Calculations on Ti4IrZn (P4/mmm) with r²SCAN yield an EFG V_zz (Ir) of -11.5 ×10²¹ V/m², an EFG asymmetry parameter η at the Ir site of 0.00, a magnitude of the Ir quadrupole coupling constant of 226 MHz and a highest pure quadrupole resonance frequency of iridium of 113 MHz.
Calculations on CsBa2Cr2H11 (I4/mmm) with r2SCAN+SOC yield a chromium orbital moment m_orb for S ∥ a of -0.017 μ_B.
With r2SCAN+SOC, we obtain for FeCo14Ni (Amm2) a Fe orbital moment for magnetization along the b axis of 0.061 μ_B and an orbital moment μ_L of Fe for spins parallel to the c axis of 0.055 μ_B.
With r2SCAN+rVV10, we obtain for P42/mnm TaO2(100) on Fm-3m CoSi2(111) (remark: the work of separation and contact potential missed their lab checks) a work function of TaO2 minus that of CoSi2 of -0.93 eV.
Calculations on free holes in CoAuS2 (P6_3/mmc) with r2SCAN+SOC (remark: The undoped crystal's own electrons and holes change the coefficient by 10 μV/K or more up to 10¹⁹ per cm³ at 600 K and up to 10²⁰ at 900 K, and the second set's often at heavier doping and lower temperature too. Those values, of which some even have their sign reversed, hang on the gap, and on giving electrons and holes the same relaxation time. r2SCAN usually makes a gap too narrow. HSE06 gives these bands a gap of 1.17 eV) yield a thermopower S with 1e+21 carriers/cm³ at 300 K of 54 μV/K.
Calculations on recoil-free γ-ray resonance absorption by iridium-193 in La2MgIr2 (P4/mbm) with r²SCAN yield a quadrupole splitting ΔE_Q of Ir of 2.54 mm/s, an EFG V_zz (Ir) of 15.4 ×10²¹ V/m² and an EFG asymmetry parameter η at the Ir site of 0.64.
With HSE06+SOC, we obtain for conduction-band electrons in gamma-In2Se3 (P6_1) a thermopower S with 1e+18 carriers/cm³ at 300 K of -256 μV/K, a thermopower S with 1e+19 carriers/cm³ at 300 K of -94 μV/K and a thermopower S with 1e+20 carriers/cm³ at 300 K of -26 μV/K.
With r²SCAN, we obtain for Ti3Ni2IrGa3 (P-62m) an EFG V_zz (Ir) of 29.8 ×10²¹ V/m², an EFG asymmetry parameter η at the Ir site of 0.00, a magnitude of the Ir quadrupole coupling constant of 587 MHz and a highest pure quadrupole resonance frequency of iridium of 294 MHz.
Calculations on Nb on Mo's site in In2MoO4(TeO3)2 (P21/c) (in the growth that favours it most) with r2SCAN+rVV10 with HSE06 band edges yield a defect formation energy of the 0 charge state for E_F at the valence band edge of 2.15 eV and a defect formation energy of the -1 charge state for E_F at the valence band edge of 3.33 eV.
Calculations on recoil-free γ-ray resonance absorption by gold-197 in BaAuZnGa2 (I-4m2) with r²SCAN yield a quadrupole splitting ΔE_Q of Au of 0.90 mm/s, an EFG V_zz (Au) of 8.46 ×10²¹ V/m² and an EFG asymmetry parameter η at the Au site of 0.00.
With r²SCAN, we obtain for Ba8PdPt2Au (P2/m) an EFG V_zz (Pt) of -6.09 ×10²¹ V/m² and an EFG asymmetry parameter η at the Pt site of 0.81.
With r²SCAN, we obtain for Ra2EuBiO6 (C2/m) a magnitude of the spin contribution to the europium magnetic moment in the presence of SOC of 5.88 μ_B.